{"formula": "rutile SnO2", "case": "point defect Co(Sn), charge -1, spin 2, about D2h symmetry, nucleus: Sn with 6 O at 2.05 to 2.09 Å, 3.68 Å from the atom with the most spin, mean of 4 alike", "xc": "HSE06", "remark": "the isotropic part lacks core polarization", "isotropic ¹¹⁹Sn hyperfine coupling constant A_iso [MHz]": -3.01, "axial component b of the tin-119 hyperfine tensor (A∥ = A_iso + 2b) [MHz]": -1.52}